DFT results

We ran scalar-relativistic Hartree-Fock on an isolated neutral Ge–Nb atom pair (lowest electronic state found, head-on collision, by centre-of-mass energy) (remark: not checked against measurements) and found that its distance of closest approach (at 1 eV) is 2.057 Å, its distance of closest approach (at 3 eV) is 1.907 Å, its distance of closest approach (at 10 eV) is 1.655 Å, its distance of closest approach (at 30 eV) is 1.398 Å, its distance of closest approach (at 100 eV) is 1.105 Å and its distance of closest approach (at 300 eV) is 0.847 Å.

When an isolated pair of neutral Li and B atoms (lowest electronic state found, head-on collision, by centre-of-mass energy) is calculated with scalar-relativistic ωB97M-V (remark: not checked against measurements), the distance of closest approach (at 1 eV) is 1.401 Å, the distance of closest approach (at 3 eV) is 1.235 Å, the distance of closest approach (at 10 eV) is 0.937 Å, the distance of closest approach (at 30 eV) is 0.637 Å, the distance of closest approach (at 100 eV) is 0.4119 Å and the distance of closest approach (at 300 eV) is 0.2527 Å.

When an isolated neutral V–Se atom pair (lowest electronic state found, head-on collision, by centre-of-mass energy) is calculated with scalar-relativistic r2SCAN (remark: not checked against measurements; r2SCAN's free V atom has a configuration that isn't the lowest in CCSD(T)), the distance of closest approach (at 1 eV) is 1.681 Å, the distance of closest approach (at 3 eV) is 1.622 Å, the distance of closest approach (at 10 eV) is 1.483 Å, the distance of closest approach (at 30 eV) is 1.284 Å and the distance of closest approach (at 100 eV) is 1.022 Å.

We ran scalar-relativistic r2SCAN on an isolated neutral K–Ni atom pair (lowest electronic state found, head-on collision, by centre-of-mass energy) (remark: not checked against measurements) and found that its distance of closest approach (at 1 eV) is 1.733 Å, its distance of closest approach (at 3 eV) is 1.569 Å, its distance of closest approach (at 10 eV) is 1.366 Å, its distance of closest approach (at 30 eV) is 1.155 Å, its distance of closest approach (at 100 eV) is 0.904 Å and its distance of closest approach (at 300 eV) is 0.696 Å.

We ran scalar-relativistic r2SCAN on an isolated neutral S–Zn atom pair (lowest electronic state found, head-on collision, by centre-of-mass energy) (remark: not checked against measurements) and found that its distance of closest approach (at 1000 eV) is 0.4879 Å and its distance of closest approach (at 3000 eV) is 0.325 Å.

When an isolated neutral Si–K atom pair (lowest electronic state found, head-on collision, by centre-of-mass energy) is calculated with scalar-relativistic ωB97M-V (remark: not checked against measurements), the distance of closest approach (at 1000 eV) is 0.4306 Å and the distance of closest approach (at 3000 eV) is 0.2675 Å.

We ran scalar-relativistic ωB97M-V on an isolated neutral P–Bi atom pair (lowest electronic state found, head-on collision, by centre-of-mass energy) (remark: not checked against measurements) and found that its distance of closest approach (at 300 eV) is 0.852 Å, its distance of closest approach (at 1000 eV) is 0.608 Å and its distance of closest approach (at 3000 eV) is 0.4223 Å.

We ran scalar-relativistic PBE0 on an isolated neutral Xe–Lu atom pair (lowest electronic state found, head-on collision, by centre-of-mass energy) (remark: not checked against measurements) and found that its distance of closest approach (at 1 eV) is 2.667 Å, its distance of closest approach (at 3 eV) is 2.325 Å, its distance of closest approach (at 10 eV) is 1.959 Å, its distance of closest approach (at 30 eV) is 1.629 Å, its distance of closest approach (at 100 eV) is 1.284 Å and its distance of closest approach (at 300 eV) is 1.001 Å.